BEEF-vdW on rescaled rev-vdW-DF2 geometries predicts that substitutional Ta at a site 0.7 Å below the Mo(111) surface (remark: the same calculation in rev-vdW-DF2 missed its lab check on pure metals) has a ΔE_sub (Ta from Ta(s), Mo to Mo(s)) of -0.17 eV and an energy of segregation from the corresponding site 5.2 Å deep to this site (negative if favorable) of 0.20 eV.
r2SCAN+rVV10 gives a hexagonal wurtzite Ga0.67Sc0.33N(0001) slab between the Zr-terminated (111) surfaces of two ZrN electrodes shorted together (8 cation planes thick, ordered alloy with zigzag chains of the rarer cation, rock-salt ZrN strained to fit the film, single domain, planes counted from the interface that the polarization points away from) (remark: not checked against measurements; an interface reacted) an out-of-plane polar cation–anion displacement in cation layer 1 of 0.77 angstrom, an out-of-plane polar cation–anion displacement in cation layer 2 of 0.63 angstrom, an out-of-plane polar cation–anion displacement in cation layer 3 of 0.61 angstrom, an out-of-plane polar cation–anion displacement in cation layer 4 of 0.61 angstrom, an out-of-plane polar cation–anion displacement in cation layer 5 of 0.63 angstrom and an out-of-plane polar cation–anion displacement in cation layer 6 of 0.64 angstrom.
r2SCAN+rVV10 predicts that the band of the Si-O stretch of O bonded to Hf and Si (the lower in wavenumber of 2 such; one mode per cell) at the reacting site after the step O-H* + O-Hf(OH)3* → (O)2Hf(OH)2* + H2O (earlier: HfCl4 binds at O-H and loses Cl as HCl, then H2O replaces the grafted group's Cl with OH, releasing HCl (three times)) on a-SiO2 surface at a coverage of 4.1 OH/nm² (1.5 nm² cell) (remark: such values missed their lab check in r2SCAN+rVV10; one small patch, and a learned potential made the glass; the product may have lower forms) has a harmonic wavenumber of 987 1/cm and a harmonic wavenumber ν̃ of the deuterated analogue (D instead of H) of 988 1/cm.
DFT-r2SCAN gives interstitial F next to interstitial F in wurtzite GaN [P63mc] (charge -1, Cs symmetry, local vibrational mode: the 3rd highest of 4 found about its light atoms, shared by the defect's F and F, in a phonon gap) (remark: its lab check passed, but had no case like this) a harmonic wavenumber of 426 1/cm.